Computed values

ordered Cd0.125Zn0.875Se0.25Te0.75 in #25, neutral point defect V_Zn (site 5 of 5), 32-atom cell, from the pure elements
functional: r2SCAN+D3(BJ)
defect formation energy: 2.7 eV